KSbO2S (P4mm) by PBE → formation energy from the elements -1.03 eV atom⁻¹
C4Ge4Si5Zr3 (Pm, no. 6) by r2SCAN (remark: doubtful: it includes the strain energy of another functional's geometry) → formation energy from the elements -0.02 eV atom⁻¹
CoRe2Si (F-43m, no. 216) by PBE → formation energy from the elements 0.08 eV atom⁻¹
Al2B2N3P (Pmm2, no. 25) by rev-vdW-DF2 → formation energy from the elements -0.53 eV atom⁻¹
AsGaIn2N2 (Imm2, no. 44) by PET-OMAD-S (machine-learned potential) → formation energy from the elements -0.02 eV atom⁻¹
CCr2Pd3 (P4332, no. 212) by PBE → formation energy from the elements 0.27 eV atom⁻¹
AgLaO6Ti2 (P4/mmm, no. 123) by LDA → formation energy from the elements -3.04 eV atom⁻¹
GePd2Pt2Si3 (Pm, no. 6) by PET-OMAD-S (machine-learned potential) → formation energy from the elements -0.63 eV atom⁻¹
TaPtS4 (P2/m) by optB88-vdW (remark: doubtful: it includes the strain energy of another functional's geometry) → formation energy from the elements -0.80 eV atom⁻¹
NbO6Zr2 (P-3m1, no. 164) by rSCAN → formation energy from the elements -3.36 eV atom⁻¹
Fe3Co2Pt (P4/mmm) by r2SCAN (remark: doubtful: it includes the strain energy of another functional's geometry) → formation energy from the elements -0.20 eV atom⁻¹
NiRu2 (P-3m1, no. 164) by r2SCAN (remark: doubtful: it includes the strain energy of another functional's geometry) → formation energy from the elements 0.18 eV atom⁻¹
F6LuSc (P2/m, no. 10) by PBE (remark: doubtful: it includes the strain energy of another functional's geometry) → formation energy from the elements -3.86 eV atom⁻¹
Au3CoCu2Sn6 (P-3m1, no. 164) by MACE-MPA-0 (machine-learned potential) → formation energy from the elements -0.10 eV atom⁻¹
N3Sc2Y (I4/mmm, no. 139) by r2SCAN (remark: doubtful: it includes the strain energy of another functional's geometry) → formation energy from the elements -2.08 eV atom⁻¹
B6P (R-3m, no. 166) by PET-MAD-S 1.6+D3(BJ) (machine-learned potential) → formation energy from the elements -0.34 eV atom⁻¹; vs measured: formation enthalpy = -129.7 kJ/mol, or -0.19204 eV/atom (298 K, from white phosphorus; uncertainty up to 25 kcal/mol; assumed Debye temperature used, vapour equilibrium)
ordered InSe0.75S0.25 (P3m1, no. 156) by r2SCAN+D4 → formation energy from the elements -0.68 eV atom⁻¹
Ge2BiSbS5 (R3m) by SevenNet-l3i5 (machine-learned potential) (remark: doubtful: it includes the strain energy of another functional's geometry) → formation energy from the elements -0.23 eV atom⁻¹
Al3Ga2N6Y (P3m1, no. 156) by r2SCAN (remark: doubtful: it includes the strain energy of another functional's geometry) → formation energy from the elements -1.23 eV atom⁻¹
BaCaO6Ti2 (Pm, no. 6) by PBE (remark: doubtful: it includes the strain energy of another functional's geometry) → formation energy from the elements -3.03 eV atom⁻¹
O2Ti (P3221, no. 154) by PBE → formation energy from the elements -3.03 eV atom⁻¹; vs measured: O2Ti (rutile, P42/mnm): formation enthalpy = -912 kJ/mol (298 K)
Ag5Y (P6/mmm, no. 191) by AM05 → formation energy from the elements -0.10 eV atom⁻¹
Al3B5N4As4 (Cm) by optB88-vdW → formation energy from the elements -0.33 eV atom⁻¹
LaNaO6Ti2 (P4/mmm, no. 123) by SevenNet-l3i5 (machine-learned potential) → formation energy from the elements -3.04 eV atom⁻¹